freestanding graphene, one impact of a neutral 50 eV Ar atom, impact along the surface normal, aimed at 0.1 Å from the centre of the broadest gap between the top-lying atoms, b = 1.32 Å and b = 1.36 Å relative to two top C atoms, slab at 0 K, at the peak of the force on the projectile by RPBE on r2SCAN geometries (remark: not checked against measurements; one trajectory, not a mean) => P.E. w.r.t. the resting slab and a non-interacting projectile 21.27 eV
surface obtained by adding 16.9 F atoms per nm² to pristine Si(100) with tilted dimers in p(2×2) order, one impact of a neutral 25 eV Ar atom, incident normal to the surface, aimed at a point 0.1 Å from the highest Si atom, on a line 1.43 Å from F 0.7 Å above the top and 1.53 Å from F 0.7 Å above the top, slab at 0 K, at the time of maximum force acting on the projectile by PBEsol on r2SCAN geometries (remark: not checked against measurements; one trajectory, not a mean) => P.E. w.r.t. the resting slab and a non-interacting projectile 13.49 eV
monolayer of WS2, one impact of a neutral 25 eV H atom, incident along the normal, on a line that passes 0.49 Å from S at the top and 1.42 Å from W 1.6 Å below the top, slab at 0 K, at the moment of the greatest force on the projectile by DFT (r2SCAN) (remark: not checked against measurements; the pseudopotentials make the closest collision's repulsion too low; one trajectory, not a mean) => P.E. w.r.t. the resting slab and a non-interacting projectile 23.14 eV
dimerized Si0.5Ge0.5(100) (2×1) with one H adsorbed on every dimer atom, one impact of a neutral 25 eV Ar atom, normal incidence, impact parameter 0.67 Å to H (1.4 Å above the top) and 1.18 Å to Ge (at the top), slab at 0 K, at the instant of peak force on the projectile by DFT (r2SCAN) (remark: not checked against measurements; one trajectory, not a mean) => P.E. w.r.t. the resting slab and a non-interacting projectile 9.56 eV